Crystal & Space group & Method & ΔE_f [eV/atom] \\
\hline
CaMgSe2 & Amm2 & MS1 & -1.6 \\